Computed values

Within HSE06, In1 Lu3 O6 [P2_1/c] is found to have a magnetic moment per atom of 0.00 Bohr magnetons per atom.
Within r2SCAN, K4 O14 V5 [C2] (remark: the magnetic order is undecided) is found to have a magnetic moment per atom of 0.04 Bohr magnetons per atom.
I6 Ti1 V1 [P-31m] was studied in r²SCAN+rVV10, where its magnetic moment per atom equals 0.00 Bohr magnetons per atom.
Within PBE, Cs2HgSe2 [Pbam] is found to have a D_calc of 4.75 g/cc, a signed distance to the hull of all other phases (positive above) of -68 meV/atom and a cohesive energy (E_coh) of 2.27 eV atom⁻¹.